SCAN+rVV10 gives InGaP2 (Cmmm) (3 + 3 superlattice) an orientationally averaged effective hole mass (harmonic average) of 0.263 mₑ.

PBEsol predicts that Ba2CPNI2 (Cm) (remark: doubtful) has an orientationally averaged effective hole mass (harmonic average) of 1.404 mₑ.

OFR2 gives Ca4CdSnPb (R3m, No. 160) (periodic 1/1 multilayer) (remark: doubtful: it includes the strain energy of another functional's geometry) a formation energy from the elements of -0.6 eV per atom.

r2SCAN gives FeCoGaGe (P4/mmm, No. 123) (periodic 2/2 multilayer) a calculated band gap of 0.0 eV.

HSE06 gives YHf2N3 (P-3m1) a D(E) averaged from about 0.4 eV below to about 0.4 eV above EF of 0.210 states/eV per atom.

r2SCAN predicts that MoP (P6_3/mmc, No. 194) has a cell parameter a of 3.229 Å, a c lattice constant of 6.399 Å, a D_calc of 7.295 g/cc, an average nearest-neighbor distance of 2.457 Å and a mean nearest-neighbour (NN) distance of molybdenum for a coordination number of 6 of 2.457 Å. Experimentally, MoP (P-6m2) has a density of 7.271 g/cm³ (X-ray).

PBEsol predicts that RhPt2Ga2 (Cmmm, No. 65) has a formation energy from the elements of -0.5 eV per atom.

PBEsol+SOC predicts that rock-salt ZnS (Fm-3m, No. 225) has a D(E) averaged from about 0.4 eV below to about 0.4 eV above EF of 0.286 states/eV per atom.

r²SCAN-L gives CdZn2Sb2 (P-3m1) a D(E) averaged from about 0.4 eV below to about 0.4 eV above EF of 0.269 states/eV per atom.

HISS predicts that TaIr5 (C2/m, No. 12) has a D(E) averaged from about 0.4 eV below to about 0.4 eV above EF of 0.529 states/eV per atom.

r2SCAN gives In4AlBP2Bi4 (C222, No. 21) (periodic 2/2 multilayer) a D_calc of 6.494 g/cc, an average nearest-neighbor distance of 2.569 Å, a cell parameter a of 6.150 Å, a lattice constant b of 18.89 Å, a c lattice constant of 12.28 Å and a mean nearest-neighbour (NN) distance of aluminum for a coordination number of 4 of 2.755 Å.

mBEEF predicts that BaLiAgGa (P21/m) (2 + 2 superlattice) has a D(E) averaged from about 0.4 eV below to about 0.4 eV above EF of 0.560 states/eV per atom.

optB88-vdW gives 4Hb-TaS2 (P63/mmc) (remark: doubtful: it includes the strain energy of another functional's geometry) a formation energy from the elements of -1.3 eV per atom. As measured, TaS2 (phase not stated) has a formation enthalpy of -354 kJ/mol (298.15 K).

TM predicts that TaAlSi (P2_1/m, No. 11) (periodic 4/4 multilayer) (remark: doubtful: it includes the strain energy of another functional's geometry) has a formation energy from the elements of -0.3 eV per atom.

PBEsol predicts that Pd2AuZn (P4/mmm) has an elastic tensor component C33 of 194.4 GPa, an elastic tensor component C44 of 92.20 GPa, a νH of 0.393, a polycrystalline longitudinal sound velocity of 4.142 km/s, a polycrystalline shear wave velocity of 1.737 km/s and a Debye characteristic temperature from elastic data of 237.7 K.

r2SCAN gives MnRhCoGa (F-43m) an elastic tensor component C44 of 123.9 GPa, a largest on-site spin moment of 3.495 Bohr magnetons, an orbital magnetic moment of the most magnetic element of 0.022 Bohr magnetons, a νH of 0.277, a polycrystalline longitudinal sound velocity of 5.577 km/s and a polycrystalline shear wave velocity of 3.096 km/s.

PBEsol predicts that Pt2Pd2SiGe (P4mm, No. 99) (periodic 1/1 multilayer) has a D(E) averaged from about 0.4 eV below to about 0.4 eV above EF of 0.203 states/eV per atom.

PBEsol gives MnFe6Pt (Pmm2, No. 25) a D(E) averaged from about 0.4 eV below to about 0.4 eV above EF of 1.045 states/eV per atom, a spin polarisation of the electronic states near the Fermi level of 11.27 % and a largest on-site spin moment of 2.652 Bohr magnetons.

HSE06 predicts that Ca2MoSeO8 (I-4, No. 82) (periodic 1/1 multilayer) has a calculated band gap of 5.5 eV.

r2SCAN predicts that MnRuAs2P2 (P2, No. 3) (periodic 2/2 multilayer) has a magnetization M of 0.4 μB per atom.

PET-MAD-S 1.6 (machine-learned potential) gives Hf2Zr2CN2 (I-4m2, No. 119) (periodic 1/1 multilayer) a K0 of 183 GPa.

PET-OMAD-S (machine-learned potential) gives Mg2SiAl2 (P2/m, No. 10) a V/N of 18 Å³/atom.

r2SCAN predicts that Hf2ZrTiN2 (P2/m, No. 10) (periodic 2/2 multilayer) has a formation energy from the elements of -1.3 eV per atom.

evGW0@r²SCAN predicts that Sn2SeS (P-1, No. 2) (periodic 2/2 multilayer) has a calculated band gap of 0.7 eV.

WC predicts that BaAuSi (P-6m2, No. 187) has a V/N of 26 Å³/atom.

HSE06 gives ZrTiMo2Mg2C2 (P3m1, No. 156) (periodic 1/1 multilayer) (remark: doubtful: it includes the strain energy of another functional's geometry) a formation energy from the elements of -0.3 eV per atom.

PBEsol predicts that MgAs2 (I4_122, No. 98) has an elastic tensor component C33 of 85.70 GPa, an elastic tensor component C44 of 22.46 GPa and a νH of 0.325.

DD-r²SCANH predicts that Cs2AuCuSe2 (C2/m, No. 12) has a calculated band gap of 3.4 eV.

LDA gives YTaS4 (P2/m, No. 10) (remark: doubtful: it includes the strain energy of another functional's geometry) a formation energy from the elements of -1.4 eV per atom.

PBEsol+DMFT predicts that Mn2CoIn (F-43m, No. 216) (remark: not the ground state) has a largest paramagnetic-state d-shell local moment at long times of 3.589 Bohr magnetons and a highest instantaneous on-site magnetic moment of the d electrons of 3.739 Bohr magnetons.

PBEsol gives Ti6SnGeN2 (Amm2, No. 38) (periodic 1/1 multilayer) a polycrystalline shear wave velocity of 3.722 km/s and a Debye characteristic temperature from elastic data of 514.1 K.

r2SCAN predicts that AlSb (P4_2/mnm, No. 136) has a formation energy from the elements of -0.2 eV per atom. In experiments on AlSb (sphalerite, F-43m), the formation enthalpy is -12.44 kcal/mol (298 K, extrapolated from 800 K with constant ΔCp, solid-electrolyte emf).